Computed values

Calculations on the (110) surface of rock-salt TiN [Fm-3m] (10.3 Å film) with LDA yield a surface energy γ of 3.25 J m-2.